crystal  case  functional  remark  average length of the stretching bonds [Å]
α-cristobalite SiO2(101) slab bearing 4.9 single silanols (≡Si-OH) per square nanometer of surface  band of the O-H stretch of OH bonded to Si (one mode per cell) at the reacting site after the step O-HfBr3* + NH3 → O-HfBr2(NH2)* + HBr (earlier: HfBr4 binds at O-H and loses Br as HBr), A_cell = 1.6 nm²  rev-vdW-DF2  the product may have lower forms  0.972